DFT results

La2Au3Ge (Pmm2) | r2SCAN | bandgap calculated with spin–orbit coupling (SOC): 0.00 eV
Bi12Rh4Ca (#204) | r2SCAN+rVV10 | bandgap calculated with spin–orbit coupling (SOC): 0.00 eV
Cu2Ba3Sb4 (#12) | r2SCAN+rVV10 | bandgap calculated with spin–orbit coupling (SOC): 0.00 eV
BiCe2SbTe2 (#115) | r2SCAN+rVV10 | bandgap calculated with spin–orbit coupling (SOC): 0.00 eV
LaAu4Ge2 (Cmmm) | r2SCAN | bandgap calculated with spin–orbit coupling (SOC): 0.00 eV
YAg6Sn6 (Immm) | r2SCAN | bandgap calculated with spin–orbit coupling (SOC): 0.00 eV
YAgTe2 (Amm2) | r2SCAN+rVV10 | bandgap calculated with spin–orbit coupling (SOC): 0.00 eV
Sn2CuNi4Y (#166) | r2SCAN | bandgap calculated with spin–orbit coupling (SOC): 0.00 eV